Q: What does HSE12 give for tetragonal RaSr2F6 in I4/mmm, tetragonal?
A: The calculated E_g (direct) is 8.826 eV.

Q: What does r²SCAN give for tetragonal Cs2HfCl5I in I4mm, tetragonal?
A: The bulk modulus is 11 GPa.

Task: estimate the PBEsol result for MnFe2Ni in I4/mmm (remark: doubtful; without LO-TO splitting).
Answer: top zone-centre optical mode 279 cm⁻¹

Q: What does PBEsol give for a silicon substitutional on germanium in monoclinic CaGeP2O8 in C2/c, monoclinic (1 out of 4)?
A: The energy of substitution is -3.06 eV.

Q: What does rev-vdW-DF2 give for monoclinic ordered Mg0.25Zn0.75Se0.5Te0.25S0.25 in Cm, monoclinic (remark: doubtful: it includes the strain energy of another functional's geometry)?
A: The formation energy from the elements is -0.77 eV atom⁻¹.

Q: What does HSEsol give for orthorhombic GeSeTe in I212121, orthorhombic?
A: The photon energy at which the absorption coefficient reaches 10 μm⁻¹ is 2.038 eV, the reflectance at 589 nm is 41.83 %, the n at 589 nm is 4.552, the k (589 nm) is 0.691, the n at 193 nm is 1.745 and the k (193 nm) is 2.196.

Task: estimate the r²SCAN result for an iron substitutional on nickel in orthorhombic BaNiGa2 in Cmcm, orthorhombic (1 out of 8).
Answer: energy of substitution 1.16 eV

Task: estimate the HISS result for a tantalum substitutional on zirconium in Ruddlesden-Popper Ba2ZrO4 (1 out of 5).
Answer: calculated widest DOS gap near the Fermi level E_F 4.664 eV and calculated electronic gap between occupied and empty levels 0.000 eV

Q: What does PBEsol give for the (100) surface of TaCo3 in I4/mmm (5.4 Å film)?
A: The mean density of states in a window of roughly ±0.2 eV centred on E_F is 1.345 states/eV per atom, the electron spin polarization in an energy window around E_F is -58.18 % and the maximum local spin moment is 1.496 Bohr magnetons.

Q: What does HSE06 give for a neutral Al vacancy in YGa6Al in P4/mmm (64-atom cell, from the pure elements) (remark: doubtful: it includes the strain energy of another functional's geometry)?
A: The E_f is 0.15 eV.

Q: What does PET-OMat-S (machine-learned potential) give for Ta4NbGe in Amm2?
A: The bulk modulus is 178 GPa.

Q: What does PBEsol give for triclinic ordered BaSb0.25As0.75 in P1, triclinic?
A: The volume per atom is 33.6 A^3/atom.

Task: estimate the r²SCAN result for tetragonal ZrTa5Nb4(110) in P4/mmm, tetragonal (9.3 Å thick film).
Answer: work function Φ 4.62 eV

Q: What does HSE06 give for Mo substituting for V in V2GaC in P63/mmc (1 in 16)?
A: The mean density of states in a window of roughly ±0.4 eV centred on E_F is 0.401 states/eV per atom.

Task: estimate the vdW-DF2 result for Ta13Cr3 in Amm2.
Answer: mean density of states in a window of roughly ±0.4 eV centred on E_F 1.192 states/eV per atom

Q: What does HSE06 give for tetragonal Y3Al2 in P4/mbm, tetragonal?
A: The mean density of states in a window of roughly ±0.4 eV centred on E_F is 0.793 states/eV per atom.

Q: What does SevenNet-0 (machine-learned potential) give for KNbO3 in R-3?
A: The stiffness matrix element C44 is 19.69 GPa, the Poisson's ratio (Voigt–Reuss–Hill average) is 0.312, the v_L (polycrystal) is 5.210 km/s, the isotropic aggregate V_S is 2.723 km/s and the elastic Debye temperature θ_D is 360.8 K.

Q: What does HISS give for a 2D sheet of rhombohedral Ca2MnI6 in R-3, rhombohedral (2L)?
A: The calculated band gap is 4.78 eV.

Task: estimate the HSE06@PBE result for monoclinic Mg2GeSi2O8 in C2/m, monoclinic.
Answer: calculated band gap 5.32 eV

Q: What does HSE06 give for a neutral scandium antisite on the zinc site (12-fold site) in hexagonal ScZn2 in P63/mmc, hexagonal (36-atom cell, Zn-rich growth conditions) (remark: doubtful: it includes the strain energy of another functional's geometry)?
A: The E_f is 2.10 eV.

Task: estimate the r²SCAN result for the (0001) surface of Fe3Pt in P63/mmc (14.9 Å film).
Answer: net spin moment 2.32 μ_B/atom

Task: estimate the SevenNet-0 (machine-learned potential) result for a neutral Sn interstitial in TiVSn2S8 in C2/m (24-atom cell, from the pure elements).
Answer: E_f -0.21 eV

Q: What does v2-sregTM give for tetragonal TiVC(110) in I-42d, tetragonal (4.8 Å thick film) (remark: doubtful: the cells may be in different spin or electronic states, so their differences needn't come from the stated change)?
A: The mean density of states in a window of roughly ±0.2 eV centred on E_F is 1.026 states/eV per atom.

Task: estimate the HSE06 result for hexagonal V4ZnGeC2 in P-6m2, hexagonal.
Answer: calculated band gap 0.00 eV

Q: What does PBEsol give for Cr substituting for Mg (4-fold site) in Mg2SiO4 in Cmc21 (1 in 12)?
A: The total spin moment m_s of the cell is 4 Bohr magnetons and the maximum local spin moment is 3.108 Bohr magnetons.

Task: estimate the MS0 result for tetragonal Ti2Pt2AlSb in I-42d, tetragonal.
Answer: volume per atom 18.6 A^3/atom

Task: estimate the r²SCAN result for a neutral cobalt antisite on the silicon site in tetragonal CaCo2SiP in I4mm, tetragonal (relative to the pure elements, supercell of 25 atoms).
Answer: E_f 2.45 eV

Q: What does BEEF-vdW give for the (11-20) surface of CaIrGaAl in R3m (4.3 Å film)?
A: The mean density of states in a window of roughly ±0.2 eV centred on E_F is 0.563 states/eV per atom.

Task: estimate the LDA result for orthorhombic ZrCuGa(100) in Pnma, orthorhombic (12.9 Å thick film).
Answer: calculated band gap 0.00 eV

Q: What does MS0 give for an erbium substitutional on scandium in tetragonal ordered Sc0.2Al0.8N in I-4m2, tetragonal (1 out of 5) (remark: doubtful: it includes the strain energy of another functional's geometry)?
A: The energy of substitution is 0.35 eV.

Q: What does HSE06 give for hexagonal BaNiO3 in P63mc, hexagonal?
A: The calculated widest DOS gap near the Fermi level E_F is 3.223 eV and the calculated electronic gap between occupied and empty levels is 3.223 eV.

Q: What does PET-OMAD-S (machine-learned potential) give for LiBa2Sr2B3N6 in Fmmm (remark: doubtful: the cell and its end members may not have kept one structure)?
A: The mixing energy relative to LiSr4B3N6 and LiBa4B3N6 in the Im-3m structure is -2.034 meV/atom.